Computed values

Q: What does r²SCAN give for tetragonal Rh2TiIn (space group P4/mmm, no. 123)?
A: The modulus of rigidity is 57 GPa and the Young's modulus of elasticity is 155 GPa.

Task: estimate the r²SCAN result for Sc3Ni7B2 (space group R-3m).
Answer: mass density 6.59 g cm⁻³, energy above the convex hull of competing phases 7 meV/atom, E_coh 5.30 eV atom⁻¹ and total density of states (TDOS) at E_F 0.60 per eV per atom

Task: estimate the an optimally tuned hybrid (PBE-based, with a spin-orbit correction) result for tetragonal MgIn2SeS3 (space group P41, no. 76).
Answer: theoretical energy difference ΔE_g between the smallest direct and fundamental band gaps using the optimally tuned (OT) hybrid 0.00 eV

Q: What does HSE06+D3 give for triclinic CuAu3Sb4P8F48 (space group P1, no. 1)?
A: The average volume per atom is 16 Å^3/atom.